Task: estimate the HSE06 result for NbRu2 (P-6m2).
Answer: atomic volume 14.7 A^3/atom

Q: What does HSE12s give for MgPb2I6 (C2/m)?
A: The calculated band gap Eg is 3.11 eV.

Task: estimate the r2SCAN result for ZnC4H4S4 (C2).
Answer: lattice parameter a 8.944 angstrom, b 7.386 angstrom, cell parameter along the c axis 7.484 angstrom, mass density 1.873 g/cc, average nearest-neighbor distance ⟨dNN⟩ 1.433 angstrom and angle β between the conventional lattice vectors a and c 118.2 degrees

Q: What does PBEsol give for LaBr2I (Cmcm)?
A: The electron effective mass m* is 1.19 m_0.

Task: estimate the PBEsol result for AuGa (P63/mmc).
Answer: DOS within ~0.2 eV of EF 0.339 states/eV per atom, average Fermi velocity 10.26 10⁵ m/s, intraband plasma frequency ωp (isotropic average) 7.801 eV, bare in-plane plasma frequency ωp,ab 8.053 eV, intraband plasma frequency ωp (E ∥ c) 7.270 eV and mean ρ0 × λ over crystal directions 9.495 10⁻¹⁶ Ω m²

Q: What does r²SCAN+rVV10 give for Nb5Zn (Cmmm)?
A: The atomic volume is 17.2 A^3/atom.

Task: estimate the DD-r²SCANH result for BaO3Sn (R-3).
Answer: calculated band gap Eg 5.67 eV
Experimentally, BaO3Sn (perovskite, Pm-3m) has a band gap of 3.1 eV.

Q: What does PBEsol give for LaNbSe4 (C2/c)?
A: The mean first-shell distance ⟨R⟩ for the Se site is 2.537 angstrom.